Computed values

* NaAlH2 (Pm, #6): HSE06 calculated bandgap energy 1.25 eV